Calculated properties

formula  symmetry  system  functional  remark  result
wurtzite AlN  -  nickel-on-aluminum substitution, 1×10^20 uncharged defects per cm³, each with 3 unpaired electrons, mean over directions  PBEsol (partly with r2SCAN force constants) + T-matrix and Boltzmann transport  the same calculation in r2SCAN missed its lab check; leaves out scattering by the defect's spin or reorientation  kL (T = 300 K, boundary scattering length 20 nm) 28.4 W/(m·K); kL (T = 300 K, boundary scattering length 100 nm) 59.3 W/(m·K); kL (T = 300 K, boundary scattering length 1000 nm) 102 W/(m·K)
the reaction Co(tmeda)Cl2* + AlI3* → Co(tmeda)Cl* + AlClI3* on Al/Co-terminated CoAl(110)  -  tmeda: tetramethylethylenediamine  harmonic transition-state theory on rev-vdW-DF2  this method missed its lab check on barriers; only an estimate, as no saddle converged; further bonds break past the saddle  log10 kb (s⁻¹ per site, unit coverages) at 300 °C 11.5
P-4m2 phase of Si3Ge with tellurium substituted for 6.25% of its germanium atoms (7.5×10²⁰ dopants per cm³)  -  ordered alloy phase, periodic dopants in the neutral charge state, undoped r2SCAN lattice vectors, spin-orbit effects omitted  r²SCAN  not checked against measurements  calculated intrinsic band gap of the host material 0.553 eV
the gas-phase dissociative ionization e⁻ + GeH(NMe2) → Ge(NMe2)⁺ + H + 2 e⁻  -  -  ωB97M-V//ωB97X-D3(BJ)  not checked against measurements  thermochemical threshold Eth(0 K) 9.34 eV
α-cristobalite SiO2(101) with 4.9 single silanols per nm²  -  band of the O-H stretch of OH bonded to Si (3 modes per cell) at the reacting site before the step O-H* + Hf(OMe)4 → O-Hf(OMe)3* + MeOH, 1.6 nm² cell  r2SCAN+rVV10  such values missed their lab check in r2SCAN+rVV10  ω_harm (intensity-weighted mean) 3773 cm⁻¹; fundamental frequency in the Morse oscillator model 3582 cm⁻¹; harmonic vibrational frequency upon H-to-D isotopic substitution 2747 cm⁻¹
non-crystalline In–Ga–Zn oxide with [In]:[Ga]:[Zn] = 4:1:1  -  Zn atom (bonded to 4 O; 3.70 Å from the defect) at an O vacancy (charge +2; the missing O was bonded to 1 In, 1 Ga and 2 Zn; nearest metals In at 2.3 Å, Zn at 2.4 Å, Zn at 2.5 Å, Ga at 3.1 Å and Zn at 3.2 Å)  r²SCAN  such values missed their lab check; a learned potential made the glass; includes a lasting rearrangement of the glass  ⁶⁷Zn quadrupolar coupling constant C_Q 9.1 MHz; quadrupole asymmetry parameter η 0.59
β-Si3N4(0001) with 6.0 NH2 and 6.0 NH per nm²  -  etch step (*N)2(*NH)SiF + HF(g) → (*N)2SiF2···*NH2 (HF adding across the Si-N back bond (to *NH); biaxially strained by +4%), 1.62 nm² cell  HSE06-D3(BJ)//r2SCAN+rVV10 with a ωB97M-V cluster correction  r2SCAN+rVV10 missed its lab check on barriers; a higher saddle may lie on the way  Ea (from the adsorbed state) 1.27 eV; TS energy relative to isolated reactants 0.59 eV; activation energy of the reverse reaction 0.44 eV
(100)-oriented HfF4 surface  -  reaction Hf* + F* + Hacac(g) → Hf(acac)* + HF(g) at a top Hf atom (originally bonded to 6 F), surface unit cell of 1.52 nm²  rev-vdW-DF2//r2SCAN+rVV10  not checked against measurements  reaction energy of the ligand's uptake -1.00 eV
m-ZrO2  -  fluorine-on-oxygen substitution, O site with CN = 3, q = +1, excl. free-carrier scattering, direction-averaged  PBEsol (partly with r2SCAN force constants) + T-matrix and Boltzmann transport  the same calculation in r2SCAN missed its lab check on dopants that give free carriers; the defect's scattering is probably a little low; the host's anharmonic force constants fit less well than usual  lattice thermal conductivity at 300 K for a defect concentration of 1 × 10¹⁷ cm⁻³ 10.7 W/(m·K); phonon heat conductivity for 1 × 10¹⁸ defects per cubic centimetre at 300 K 10.7 W/(m·K); κL at 300 K with 1 × 10¹⁹ defects/cm³ 10.7 W/(m·K); lattice thermal conductivity at 300 K for a defect concentration of 1 × 10²⁰ cm⁻³ 10.4 W/(m·K); kL (300 K, defect conc. 1e21 cm⁻³) 8.59 W/(m·K)
hydroxylated wz-ZnO(0001) (5.6 μ-OH nm⁻²)  -  surface O atom (bonded to Zn, and to Zr of the adsorbate; accepting an H bond from O; 0.5 Å above the adsorbate-free surface's top heavy atom) beside the adsorbed product of the step O-H* + Zr(NMe2)4 → O-Zr(NMe2)3* + HNMe2, adsorbate coverage of 0.92 per nm²  HSE06 ΔSCF on r2SCAN+rVV10 geometries  its lab check passed, but had no case like this; the slab has an unscreened polarization field; the slab's own field lowers the top's lines by roughly 0.2 eV against the substrate's; the product may have lower forms  O 1s BE (vs. E_vac of the adsorbate-free surface, one-point calibration to experiment) 532.40 eV; XPS chemical shift of O 1s from the substrate component -0.71 eV
m-phase HfO2(010) film between TiN(001) contacts  -  O atom (bonded to 3 Hf at 2.07 to 2.16 Å; 2.0 Å from the defect's centre; 3.6 Å into the monoclinic HfO2(010) from the electrode's outer plane) at an O vacancy (2.0 Å into the monoclinic HfO2(010) from the electrode's outer plane) in a stack  r2SCAN ΔSCF  atoms' shifts narrowly missed their lab check; one small model of the interface; the stack has a lower, rebuilt form  EB(O 1s, with defect) − EB(O 1s, same atom without defect) 0.72 eV
tetragonal WSi2  No. 139  O atoms randomly occupying interstitial sites, N_defects/N_sites = 5.8/100  GGA-PBEsol  -  crystallographic density Dx 9.65 g/cc; ΔV/V0 vs. the defect-free crystal with equal site count (uncertainty ≥ 0.5 percentage points) 4.4 %
gallium zinc oxide (amorphous, 1 Ga per 5 Zn)  -  O atom (neighbours Ga at 1.84 Å (which has 3 O), Zn at 1.92 Å (4 O), Zn at 1.96 Å (4 O); 2.9 Å from the defect) at an O vacancy (charge +1; the missing O was bonded to 1 Ga and 2 Zn; nearest metals Ga at 1.8 Å, Zn at 1.9 Å, Zn at 2.6 Å, Zn at 2.8 Å and Zn at 2.9 Å)  r²SCAN  not checked against measurements; a learned potential made the glass; this form is never the stable one in HSE06  ¹⁷O isotropic hyperfine coupling constant -45.3 MHz; ¹⁷O hyperfine principal value (smallest in magnitude) -33.3 MHz; ¹⁷O hyperfine principal value (intermediate in magnitude) -33.6 MHz; largest-magnitude ¹⁷O A-tensor principal component -69.1 MHz
perovskite (SrTiO3)_4 containing 1 substitutional Zr at Ti positions  -  (001) film commensurately strained to SrVO3, P4 symmetry, pseudocubic coordinates with a ≤ b  DFT-LDA  the same calculation in PBEsol on the r2SCAN+rVV10 structure missed its lab check; for one orientation of the dopants  high-frequency dielectric constant along a 5.78; ε∞ along b 5.78; optical-frequency dielectric constant for E ∥ c 5.38
OH-terminated amorphous HfO2 (6.7 OH nm⁻²)  -  HfCl4 adsorbed on a full inhibitor layer of benzenethiol (bound by PhSH + OH* → C6H5S* + H2O; 4.2 per nm²), 1.19 nm² surface unit cell  transition-state theory on HSE06-D3(BJ)//r2SCAN+rVV10  not checked against measurements; one patch of a glass that a learned potential made; with estimated vibrations  decadic logarithm of the molecular desorption rate constant in s⁻¹ at 150 °C 10.1; decadic logarithm of the molecular desorption rate constant in s⁻¹ at 250 °C 11.7; decadic logarithm of the molecular desorption rate constant in s⁻¹ at 350 °C 12.7
Cl-adsorbed Ir(111) (θ = 3.9 Cl/nm², initially adsorbate-free surface)  -  reaction 1/2 Cl2(g) → Cl(surface), surface unit cell of 0.76 nm²  RPBE//r2SCAN+rVV10  r2SCAN+rVV10 missed its lab check  integral reaction energy at this coverage, averaged from zero coverage -1.17 eV; average reaction energy from 1.3 per nm² to this coverage -1.14 eV
the reaction CH2CH2CHC* → CHCH2CHC* + H* on Ru(0001)  -  -  rev-vdW-DF2  this method missed its lab check  activation energy from the adsorbed reactant 0.38 eV
Si42C10O64 model of amorphous silicon oxycarbide containing 9 at.% carbon and no hydrogen  -  one triplet O2 molecule, most stable site in a single supercell, center 3.08 Å from the nearest unperturbed host atom, shortest guest–host distance d(O–O) = 3.02 Å, static  r2SCAN+rVV10  the glass is a bond-switching model; the search can miss sites where the gas takes an electron or reacts  net AIM charge on the molecule -0.02 e; fraction of the free-molecule spin retained on the molecule 0.99; molecular bond length 1.224 Å; maximum displacement d_max of any glass atom 0.01 Å; glass deformation energy E_def 0.00 eV
gaseous SiH2(py)  -  name: dihydrido(pyridine)silicon  binary-encounter-Bethe (BEB) theory on Hartree-Fock orbitals with an ωB97M-V threshold  not checked against measurements  peak total electron-impact ionisation cross-section 16.5 Å²; E(σ_max) for electron-impact ionization 66 eV
non-crystalline In–Ga–Zn oxide with [In]:[Ga]:[Zn] = 3:1:2  -  In atom (bonded to 5 O; 3.91 Å from the defect) at an O vacancy holding one H (charge +1; as H on metal; the missing O was bonded to 2 In and 1 Ga; nearest metals In at 2.0 Å, In at 2.4 Å, Ga at 2.4 Å, Ga at 3.2 Å and Zn at 3.5 Å)  HSE06 on r2SCAN geometries  such values missed their lab check, which had only other elements; a learned potential made the glass; the sign means little, as η is near 1  QCC C_Q for In-115 149 MHz
initially bare anatase TiO2(101), after adsorbing 2.6 HF per nm²  -  reaction HF(g) → HF(surface, split or whole), 1.16 nm² cell  r2SCAN+rVV10  not checked against measurements  integral reaction energy at this coverage, averaged from zero coverage -1.36 eV; average reaction energy from 1.7 per nm² to this coverage -1.38 eV
the gas-phase dissociative electron attachment e⁻ + CoF(NH2) → Co(NH2)⁻ + F  -  -  r2SCAN-D4//ωB97X-D3(BJ)  not checked against measurements; an electronic state is unsure  thermochemical threshold Eth(0 K) 4.52 eV
the reaction SiHCl2* → SiHCl* + Cl* on Ni-terminated δ-Ni2Si(100) (axes b < a < c)  -  -  optB88-vdW//rev-vdW-DF2  the same calculation in rev-vdW-DF2 missed its lab check  activation energy from the adsorbed reactant 0.24 eV
gaseous AlH  -  name: aluminium monohydride  ωB97M-V//ωB97X-D3(BJ)  more diffuse functions might bind the anion more  change in anion energy upon geometry optimization from the neutral structure -0.01 eV
hydroxylated α-Al2O3(0001), with 15.3 bridging OH per nm²  -  C atom (in C6H15O3Si; bonded to 3 H and C; one of 3 alike) of the adsorbed product of the step O-H* + Si(OEt)4 → O-Si(OEt)3* + EtOH, coverage 0.73 per nm²  r2SCAN+rVV10  the product may have lower forms  interatomic distance between bonded C and H atoms 1.09 Å; C–C bond length 1.51 Å; height along the surface normal, measured from the adsorbate-free slab's topmost heavy atom 3.3 Å
lone cobalt adatom on Co(10-10)  -  -  transition-state theory on r2SCAN+rVV10 with RPBE's prefactor  this method missed its lab check on barriers; only a scale, as the barrier is under 3 kT  adatom hop rate per path along the easy diffusion direction at 25 °C 1.3e+12 s⁻¹; adatom hop rate per path along the easy diffusion direction at 100 °C 1.6e+12 s⁻¹; adatom hop rate per path along the easy diffusion direction at 250 °C 2.2e+12 s⁻¹; adatom hop rate per path along the easy diffusion direction at 400 °C 2.5e+12 s⁻¹
the intermediate in the aqueous cleavage of the Si-O bond of Si(OH)3-OTi(OH)3 (a cluster model of a silicate of Ti) by HF2⁻  -  3 further explicit waters, etchant at 1 mol/L, associative path; at this point: adduct  B3LYP-D4/C-PCM  -  Si–O(leaving group) distance 1.657 Å; new Si–F bond length 1.755 Å; angle between the newly formed bond and the leaving-group bond 91 degrees
a free-standing (100) film of 2 cation layers cut from cubic (fluorite, Fm-3m) CeO2  -  bare  r2SCAN+rVV10  not checked against measurements; it may have no barrier to the lower form; only metastable  average metal–oxygen bond distance for O bonded to 2 cations on the side with the higher vacuum level 2.16 Å; average partial charge (Bader) of O with cation coordination number 2 at the higher-vacuum-level termination -1.11 e; average metal–oxygen bond distance for O bonded to 4 cations on the side with the higher vacuum level 2.36 Å; average partial charge (Bader) of O with cation coordination number 4 at the higher-vacuum-level termination -1.20 e
CH3CH2CH3 adsorbed on Al/Sc-terminated Al3Sc(111)  -  -  rev-vdW-DF2  -  adsorption-induced change in zero-point energy 0 eV; sum of net atomic Bader charges over the adsorbate -0.09 e; ΔWF on adsorption, 1.16 nm² per adsorbate -0.30 eV; highest harmonic wavenumber of the adsorbate 3002 cm⁻¹
mono-H-terminated Si(100)-(2×1) (one H bonded to each dimer atom)  -  etch step (*Si)2(*SiH)SiH + H2O2(g) → (*Si)(*SiH)SiH(OH) + *Si(OH) (H2O2 breaking the Si-Si back bond), surface unit cell of 1.18 nm²  HSE06-D3(BJ)//r2SCAN+rVV10  not checked against measurements  adsorption energy of the unreacted molecule (negative = exothermic) -0.27 eV; product energy with respect to the separated reactants -4.00 eV
4H-SiC  -  interstitial lanthanum (La_i) diffusion, path: the lowest for long-range travel within one plane, charge +3  HSE  not checked against measurements  lowest eigenvalue of the saddle-point elastic dipole tensor relative to the orientation-averaged ground state (positive for lattice expansion) -18.3 eV; intermediate principal value of the saddle-point elastic dipole tensor relative to the orientation-averaged ground state (positive = expansive) -6.4 eV; largest eigenvalue of ΔPij = Pij(saddle) − ⟨Pij(ground state)⟩ averaged over orientations (positive for lattice expansion) 15.0 eV
an N dangling bond (backed by two Si) near the interface of Si3N4 on Si(001)  -  3.1 Å into the amorphous Si3N4 from interface 1, total charge 0, reaction: N• + H2 → N-H + H  HSE  one path at one site in one model; the products have a lower arrangement; not checked against measurements  FS energy referenced to the separated reactants, neutral dangling bond and gas-phase H2 -0.09 eV